DFT results

Within rev-vdW-DF2, Rh(C2H4)2Cp adsorbed on Rh(211) precovered with 1.7 (Cp) per nm² (1.78 nm² cell) (remark: this method missed its lab check on clean surfaces; the search may have missed a lower arrangement of the layer) is found to have a formation energy (against Rh(C2H4)2Cp(g)) of -2.68 eV and a change in adsorbate binding energy from the clean surface (positive = weakened, negative = strengthened) of 0.30 eV.